ordered Hf₀.₇₅Ti₀.₂₅SSe (space group Cm), 2D slab, 2 layers
functional: rVV10
remark: doubtful: the gap is so narrow that the bands may be inverted
average electron effective mass: 0.47 m₀

Bi₂Sb₄S₄Te₅ (space group Cm), 2D slab, 2 layers
functional: HSE06+D3(BJ)
average electron effective mass: 0.14 m₀

Pb₃CdSnS₅ (space group R3m)
functional: DFT-r2SCAN
remark: doubtful
average electron effective mass: 0.19 m₀

ordered Ga₀.₇₅Al₀.₂₅P₀.₅As₀.₅ (space group Pm)
functional: DFT-r2SCAN
average electron effective mass: 0.14 m₀

LuScInF₇ (space group Immm)
functional: DFT (LDA)
average electron effective mass: 0.98 m₀

Mg3Zn3S5Se (space group P1)
functional: DFT-r2SCAN
average electron effective mass: 0.23 m₀

CaO₄Cl₂ (space group Ccce)
functional: rVV10
average electron effective mass: 0.74 m₀

Ba₂Sr₄N₃H₃ (space group C2/m)
functional: DFT-PBEsol
average electron effective mass: 0.54 m₀

BeCd2SeTe2 (space group I-4m2)
functional: DFT-r2SCAN
average electron effective mass: 0.14 m₀

YLuO₃ (space group R-3)
functional: HISS
average electron effective mass: 0.46 m₀

Ca₈SnPbO₁₀ (space group P4)
functional: DFT-PBEsol
average electron effective mass: 0.75 m₀

Mg2Al3GaO8 (space group Cm)
functional: EV93
average electron effective mass: 0.36 m₀

Mg3HgTe3Se (space group R3m)
functional: DFT-PBEsol
average electron effective mass: 0.12 m₀

Mg4Te3S (space group Cm)
functional: DFT-PBEsol
average electron effective mass: 0.23 m₀

SnSi3S6 (space group R3)
functional: DFT (LDA)
average electron effective mass: 0.69 m₀

InAlGa₄PAs₅ (space group Cm)
functional: TPSS
average electron effective mass: 0.05 m₀

Cs₂KIrF₆ (space group Fm-3m)
functional: DFT-PBEsol
average electron effective mass: 1.66 m₀

ordered Mg₀.₂₅Zn₀.₇₅Se₀.₇₅Te₀.₂₅ (space group R3m)
functional: rMS-RPBEl
average electron effective mass: 0.14 m₀

CsLi3Ta3NbS12 (space group R-3)
functional: DFT-r2SCAN
remark: doubtful
average electron effective mass: 0.13 m₀

Ac₄Cd₄AsP₃O₄ (space group I4mm)
functional: DFT-PBEsol
average electron effective mass: 0.27 m₀

BSiGeP (space group P-4)
functional: DFT-PBEsol
remark: doubtful: the gap is so narrow that the bands may be inverted
average electron effective mass: 0.30 m₀

SrPb₂O₂Cl₂ (space group C2/m), 2D slab, 2 layers
functional: DFT-r2SCAN
average electron effective mass: 0.56 m₀

Pb₃S₂Se (space group P2₁/m)
functional: r2SCAN+rVV10
average electron effective mass: 0.17 m₀

Ba₂Ca₂Bi₂S (space group Fmmm)
functional: DFT-r2SCAN
average electron effective mass: 0.23 m₀

ordered K₂PtTe₀.₅Se₁.₅ (space group Cm)
functional: DFT-PBEsol
remark: doubtful
average electron effective mass: 0.45 m₀

Bi3SbTe6 (space group P21/m)
functional: DFT-HSE06
average electron effective mass: 0.16 m₀

ordered Al₀.₇₅Ga₀.₂₅PS₃Se (space group P1)
functional: DFT-r2SCAN
average electron effective mass: 0.83 m₀

Rb2SSe2 (space group Cmc21)
functional: DFT-PBEsol
average electron effective mass: 0.48 m₀

Rb₂CaZn₂SeS₃ (space group Cm)
functional: r2SCAN+D4
average electron effective mass: 0.29 m₀

RaBr₄ (space group P-1)
functional: DFT-PBEsol
average electron effective mass: 0.57 m₀

ordered In₀.₆Al₀.₄P₀.₆Sb₀.₄ (space group Cm)
functional: vdW-DF2
average electron effective mass: 0.06 m₀

Cs₂MgBr₄ (space group I4/mmm)
functional: DFT-r2SCAN
average electron effective mass: 0.38 m₀